Simulation summary

Crystal & Space group & Method & Lowest zone-center optical phonon frequency (negative if imaginary) [cm-1] \\
\hline
MgNiAgIn & F-43m & hybrid DFT (HSE06) & 94.50 \\